CrSnO2 (R-3m), S substituting for O, 1 in 14; HSE06 hybrid DFT; energy of substitution: 3.02 eV
ZrCr2Al4 (I4/mmm, no. 139), neutral Al-on-Cr antisite, cell size N_atoms = 28; r2SCAN meta-GGA; N(E) within ~0.4 eV of EF: 0.623 states/eV per atom
Sr3Ir2Ga4 (C2/m), (010) surface, 8.9 Å film; HSE12s (remark: doubtful: it includes the strain energy of another functional's geometry); E_surf: 0.89 J m⁻²
Ga3B2NP4 (R3m, no. 160); HSE06 hybrid DFT; calculated Eg: 0.44 eV
MoPO4 (Cmcm); GAM (remark: not the ground state); largest single-site spin moment (m_max): 2.636 Bohr magnetons
Fe4Pt3Ni7 (P4/mmm, no. 123), Mn incorporated on the Ni sublattice (site 1 of 4), Mn doping level: 14.3%; LDA (VWN); N(E) within ~0.4 eV of EF: 1.192 states/eV per atom; spin polarization P close to the Fermi level: -19.98 %; net spin magnetization integrated over the cell: 15.88 Bohr magnetons; largest single-site spin moment (m_max): 2.639 Bohr magnetons
Rb2MnI6 (Fm-3m); PET-OMat-S (machine-learned potential); compression modulus: 8 GPa
Si4CGe3 (Pmm2), N substituting for C, 1 in 4; r2SCAN meta-GGA; energy of substitution: -1.21 eV